Simulation summary

Within r²SCAN+rVV10, Sn₂P₂Te₅ in P-3m1 is found to have an average volume per atom of 28 Å³/atom.

Within Stillinger-Weber (force field), ZnCdSSe in Pmm2 ((001) in-plane biaxial strain of +2.4%) is found to have an average volume per atom of 24 Å³/atom.

Within WC, TiC in I4/mmm is found to have a mean density of states in a window of roughly ±0.4 eV centred on E_F of 0.164 states/eV per atom.

SnTlAgCl₃F₃ in P1 was studied in DFT (PBEsol) (remark: doubtful), where its direction-averaged hole mass m_h (harmonic mean) equals 4.446 m₀.